Crystal	Space group	System	Functional	Largest local magnetic moment (spin contribution) [μB]
SrMnTeO$_{6}$	P312	(11$\bar{2}$0) surface, film 7.6 angstroms in thickness	BEEF-vdW	2.688